Calculated properties

Compound  Space group  Theory  Result
MgAl2SiN4  No. 7  DFT-r2SCAN  mean atomic volume 10 Å³/atom
rhombohedral K2Sn2O3  No. 166  r2SCAN+rVV10  magnetic moment 0.0 Bohr magnetons per atom